DFT results

transition-state theory on optB88-vdW//r2SCAN+rVV10 (no better than guessing on published processes) predicts that the initial uptake of tricarbonyl(trimethylenemethane)ruthenium after the inhibitor thiophene (100 Pa; a full layer wherever it stays) on bare TiN(100) substrate compared with an amorphous Si3N4 substrate exposing 4.3 NH2 and 4.3 NH sites per nm² (precursor partial pressure 10 Pa) (remark: r2SCAN+rVV10 missed its lab check on sticking probabilities; first steps on ideal surfaces, not a film's selectivity; one patch of a glass that a learned potential made; the limits are for a further step that takes 1 s or no time; the slab has a lower form; this approach missed its lab check on selectivity) has a lower bound on log₁₀(r_TiN(100)/r_Si3N4) at 150 °C of 5.0, a lower bound on log₁₀(r_TiN(100)/r_Si3N4) at 250 °C of 1.6, a lower bound on log₁₀(r_TiN(100)/r_Si3N4) at 350 °C of -0.8, an upper bound on log10(r_TiN(100)/r_Si3N4) at 150 °C of 11.7, an upper bound on log10(r_TiN(100)/r_Si3N4) at 250 °C of 11.2 and an upper bound on log10(r_TiN(100)/r_Si3N4) at 350 °C of 9.0.